Simulation summary

Crystal, Symmetry, System, Method, Adsorption energy of atomic hydrogen on a surface anion [eV]
Nd8SiO4(AsO4)7, I222, "(120) surface, on: anion", r²SCAN, -3.02
TiMnO4 (100) surface, "P2_1/m, monoclinic", on: anion, r2SCAN+U, -0.92
double perovskite IrNiLa2O6 (011) surface, -, -, r2SCAN+U, -1.15
Ce3P4O16 (110) surface, "P-1, triclinic", on: anion, r2SCAN+U, -1.83